{"formula": "In₂ScAlN₄", "sg": "Pm, no. 6", "xc": "DFT (PBEsol)", "lowest zone-centre optic mode frequency (negative when imaginary) [1/cm]": 89.94}
{"formula": "Mg₂CdCaTe₄", "sg": "Cm, no. 8", "xc": "PW91", "remark": "doubtful: it includes the strain energy of another functional's geometry", "E_f [eV/atom]": -0.9}